{"compound": "orthorhombic SrSn2O3", "space_group": "Pcca", "method": "r2SCAN+rVV10", "average net Bader charge per Sr atom [e]": 1.61, "average net Bader charge per Sn atom [e]": 1.27, "average net Bader charge per O atom [e]": -1.39}
{"compound": "monoclinic CsAuBr4", "space_group": "C2/c", "method": "r2SCAN+rVV10", "average net Bader charge per Cs atom [e]": 0.85, "average net Bader charge per Au atom [e]": 0.53, "average net Bader charge per Br atom [e]": -0.34}
{"compound": "hexagonal CrNb3S6", "space_group": "P6_322", "method": "r2SCAN", "average net Bader charge per Cr atom [e]": 1.34, "average net Bader charge per Nb atom [e]": 1.54, "average net Bader charge per S atom [e]": -0.99}
{"compound": "Mn2(AsO4)(OH)", "space_group": "Pnnm", "method": "r2SCAN+U", "average net Bader charge per Mn atom [e]": 1.58, "average net Bader charge per H atom [e]": 0.58, "average net Bader charge per As atom [e]": 2.82, "average net Bader charge per O atom [e]": -1.31}
{"compound": "trigonal YMgCu2Ge2", "space_group": "P-3m1", "method": "r2SCAN", "average net Bader charge per Y atom [e]": 1.68, "average net Bader charge per Mg atom [e]": 1.62, "average net Bader charge per Cu atom [e]": -0.51, "average net Bader charge per Ge atom [e]": -1.14}
{"compound": "orthorhombic Ta5Ru6Zn", "space_group": "Cmmm", "method": "r2SCAN", "average net Bader charge per Ta atom [e]": 1.25, "average net Bader charge per Ru atom [e]": -1.09, "average net Bader charge per Zn atom [e]": 0.26}
{"compound": "hexagonal MgMn6Si6", "space_group": "P6/mmm", "method": "r2SCAN", "average net Bader charge per Mg atom [e]": 1.66, "average net Bader charge per Mn atom [e]": 0.15, "average net Bader charge per Si atom [e]": -0.43}
{"compound": "rhombohedral Rb4KCuSb2", "space_group": "R-3m", "method": "r2SCAN+rVV10", "average net Bader charge per Rb atom [e]": 0.69, "average net Bader charge per K atom [e]": 0.75, "average net Bader charge per Cu atom [e]": -0.38, "average net Bader charge per Sb atom [e]": -1.57}
{"compound": "monoclinic hafnium tetrafluoride", "method": "r2SCAN", "average net Bader charge per Hf atom [e]": 2.99, "average net Bader charge per F atom [e]": -0.75}
{"compound": "orthorhombic Sc2Ir3Si4", "space_group": "Cmce", "method": "r2SCAN", "average net Bader charge per Sc atom [e]": 1.60, "average net Bader charge per Ir atom [e]": -1.85, "average net Bader charge per Si atom [e]": 0.58}
{"compound": "pseudobrookite cobalt dititanate", "method": "r2SCAN+U", "average net Bader charge per Co atom [e]": 1.43, "average net Bader charge per Ti atom [e]": 2.38, "average net Bader charge per O atom [e]": -1.24}
{"compound": "tetragonal Sc2CoPt3Si4", "space_group": "P-4m2", "method": "r2SCAN", "average net Bader charge per Sc atom [e]": 1.67, "average net Bader charge per Co atom [e]": -0.24, "average net Bader charge per Pt atom [e]": -2.27, "average net Bader charge per Si atom [e]": 0.93}
{"compound": "SrAgSn2", "space_group": "Cmcm", "method": "r2SCAN", "average net Bader charge per Sr atom [e]": 1.42, "average net Bader charge per Ag atom [e]": -0.59, "average net Bader charge per Sn atom [e]": -0.41}
{"compound": "Np2H4S", "space_group": "R-3m", "method": "r2SCAN", "average net Bader charge per Np atom [e]": 1.82, "average net Bader charge per H atom [e]": -0.60, "average net Bader charge per S atom [e]": -1.27}
{"compound": "Ni5PdAl6", "space_group": "Cmmm", "method": "r2SCAN", "average net Bader charge per Ni atom [e]": -1.76, "average net Bader charge per Pd atom [e]": -2.25, "average net Bader charge per Al atom [e]": 1.84}
{"compound": "orthorhombic TmRh4B4", "method": "r2SCAN", "average net Bader charge per Tm atom [e]": 1.79, "average net Bader charge per Rh atom [e]": -0.34, "average net Bader charge per B atom [e]": -0.11}
{"compound": "Ba3Sr6In", "space_group": "P21/m", "method": "r2SCAN", "average net Bader charge per Ba atom [e]": 0.00, "average net Bader charge per Sr atom [e]": 0.40, "average net Bader charge per In atom [e]": -2.35}
{"compound": "tetragonal Cs3Pb2I7", "space_group": "I4/mmm", "method": "r2SCAN+rVV10", "average net Bader charge per Cs atom [e]": 0.86, "average net Bader charge per Pb atom [e]": 0.99, "average net Bader charge per I atom [e]": -0.65}
{"compound": "orthorhombic Sc2NiPt", "space_group": "Amm2", "method": "r2SCAN", "average net Bader charge per Sc atom [e]": 1.57, "average net Bader charge per Ni atom [e]": -1.21, "average net Bader charge per Pt atom [e]": -1.94}
{"compound": "monoclinic MnZr4Te8", "space_group": "C2/m", "method": "r2SCAN+rVV10", "average net Bader charge per Mn atom [e]": 0.90, "average net Bader charge per Zr atom [e]": 1.69, "average net Bader charge per Te atom [e]": -0.96}
{"compound": "CsK2TcBr8", "space_group": "P2/m", "method": "r2SCAN+rVV10", "average net Bader charge per Cs atom [e]": 0.87, "average net Bader charge per K atom [e]": 0.85, "average net Bader charge per Tc atom [e]": 1.43, "average net Bader charge per Br atom [e]": -0.50}
{"compound": "MnAu5", "space_group": "P-62m", "method": "r2SCAN", "average net Bader charge per Mn atom [e]": 1.09, "average net Bader charge per Au atom [e]": -0.22}
{"compound": "CuPdS6", "space_group": "P-1", "method": "r2SCAN+rVV10", "average net Bader charge per Cu atom [e]": 0.67, "average net Bader charge per Pd atom [e]": 0.42, "average net Bader charge per S atom [e]": -0.18}
{"compound": "orthorhombic IrSe2 (iridium diselenide)", "space_group": "Pnma", "method": "r2SCAN", "average net Bader charge per Ir atom [e]": 0.24, "average net Bader charge per Se atom [e]": -0.12}